Computed values

VMn2Ru3 (P4/mmm) was studied in r²SCAN, where its electric field gradient Vzz at V equals 0.79 ×10²¹ V/m², its asymmetry parameter of the electric field gradient at V equals 0.00, its magnitude of the V quadrupole coupling constant equals 0.994 MHz, its highest V NQR frequency equals 0.213 MHz, its electric field gradient Vzz at Mn equals 0.20 ×10²¹ V/m² and its asymmetry parameter of the electric field gradient at Mn equals 0.00.
Within r²SCAN, Y2Au6Al3 (R-3c) is found to have an interband imaginary permittivity ε″ at 3 eV of 12 and an interband imaginary permittivity ε″ at 5 eV of 7.7.
ZrFe2SiP (I4mm) was studied in r²SCAN, where its net magnetization equals 0.00 μ_B/atom.
Ti2CrRh (P4/mmm) was studied in r2SCAN + SOC, where its magnetocrystalline anisotropy constant equals 0.14 MJ/m³, its MCA energy equals 0.052 meV per magnetic atom and its magnetic polarization J (spin only) equals 0.18 T.
Ni3PtGa4 (R3) was studied in r²SCAN, where its average QTAIM charge of Ni equals -0.24 e, its average QTAIM charge of Pt equals -1.11 e and its average QTAIM charge of Ga equals 0.46 e.
Within r2SCAN+U, TiO (P1) is found to have an average QTAIM charge of Ti of 1.45 e and an average QTAIM charge of O of -1.45 e.
Within r²SCAN, ZrPd5Zn4 (P4/mmm) is found to have a Bader volume averaged over Zr sites of 14.4 Å3, a Bader volume averaged over Pd sites of 17.6 Å3 and a Bader volume averaged over Zn sites of 11.2 Å3.
Within r2SCAN+rVV10 shifted to the HSE06 gap, C24H16Cl4Cu2FeN8 (P-1) is found to have a threshold energy for direct absorption of 1 per micrometer of 3.13 eV, a theoretical optical absorption onset relative to Eg of 0.07 eV, a threshold energy for direct absorption of 10 per micrometer of 3.41 eV, an absorption coefficient at 589 nm from direct transitions of 0.00 per μm and a maximum theoretical PV efficiency for a 0.5-micrometer-thick absorber (direct absorption only) of 2.8 %.
Within r²SCAN, Ni2Pd3Cu (P4/mmm) is found to have a magnitude of the Cu quadrupole coupling constant of 3.45 MHz and a highest Cu NQR frequency of 1.72 MHz.
YRu2SiC (Cmcm) was studied in r²SCAN, where its centre of gravity of the occupied C 2p states with respect to the Fermi energy equals -4.39 eV.
LiCeSbO (P4/nmm) was studied in r²SCAN, where its Bader volume averaged over Li sites equals 3.9 Å3, its Bader volume averaged over Ce sites equals 18.8 Å3, its Bader volume averaged over Sb sites equals 46.5 Å3 and its Bader volume averaged over O sites equals 12.5 Å3.
Sc4GaC2S (P-6m2) was studied in r²SCAN, where its ΔHf equals -1.07 eV per atom.
Within r²SCAN, LaY2Cu2Al7 (R-3m) is found to have an electric field gradient Vzz at La of 6.10 ×10²¹ V/m², an asymmetry parameter of the electric field gradient at La of 0.00, a magnitude of the La quadrupole coupling constant of 30.4 MHz, a highest La NQR frequency of 6.51 MHz, an electric field gradient Vzz at Y of 0.61 ×10²¹ V/m² and an asymmetry parameter of the electric field gradient at Y of 0.00.
Within r²SCAN, V4Mn3Ir (Pmmm) is found to have a Bader volume averaged over V sites of 11.1 Å3, a Bader volume averaged over Mn sites of 14.6 Å3 and a Bader volume averaged over Ir sites of 21.2 Å3.
Within r²SCAN, Y5PdS4 (C2/m) is found to have a Bader volume averaged over Y sites of 15.4 Å3, a Bader volume averaged over Pd sites of 32.2 Å3 and a Bader volume averaged over S sites of 27.3 Å3.
TaNi5Cu2 (I4/mmm) was studied in r²SCAN, where its ρλ along the worst axis equals 19.5 ×10⁻¹⁶ Ω m².
ordered LiSn0.5Ge0.5Br3 (R3) was studied in r²SCAN, where its r2SCAN band gap without spin-orbit coupling equals 3.18 eV.
ordered TiMnRhGe0.5Si0.5 (P-4m2) was studied in r²SCAN, where its theoretical aV (lowest direct gap) equals -1.68 eV and its modulus of hydrostatic compression equals 231 GPa.
Within r²SCAN, Rb2K3TlF6 (C2/m) is found to have an energy above hull (E_hull) of 12 meV/atom, a cohesive energy per atom of 3.67 eV per atom, a ρ_calc of 4.11 g/cc and a ΔHf (incl. SOC) of -2.708 eV per atom.
Zr(SeO4)2 (Pnma) was studied in r²SCAN, where its electric field gradient Vzz at Zr equals 4.26 ×10²¹ V/m², its asymmetry parameter of the electric field gradient at Zr equals 0.96, its magnitude of the Zr quadrupole coupling constant equals 18.1 MHz and its highest Zr NQR frequency equals 4.82 MHz.
Sr4SiP4 (P-43n) was studied in r2SCAN+rVV10, where its E(VB) − E(VB−1) equals 0.00 eV.
Hf5NbRh4 (P4/mmm) was studied in r²SCAN, where its reflectance dip wavelength equals 420 nm and its reflectance at the dip equals 38 %.
Within r²SCAN, Ba2Ag3Ga4Sn (P-4m2) is found to have a shortest Ag–Ga distance of 2.68 Å, a shortest Ga–Sn distance of 2.81 Å and a shortest Ba–Ga distance of 3.50 Å.
CoPO4 (cobalt(III) phosphate) (Pna21) was studied in r2SCAN+U, where its 11 component of the elastic stiffness tensor in Voigt notation equals 14.2 GPa, its 12 component of the elastic stiffness tensor in Voigt notation equals -0.7 GPa, its 13 component of the elastic stiffness tensor in Voigt notation equals 3.5 GPa, its 22 component of the elastic stiffness tensor in Voigt notation equals 9.6 GPa, its 23 component of the elastic stiffness tensor in Voigt notation equals -0.8 GPa and its 33 component of the elastic stiffness tensor in Voigt notation equals 24.3 GPa.